| Compound | Symmetry | Theory | Energy width ΔE of the hyperbolic window [eV] | Average imaginary part of the interband relative permittivity (800–2500 nm) |
|---|---|---|---|---|
| Ag3Ga6Zn2 | R-3m, #166 | r2SCAN | 0.00 | 71 |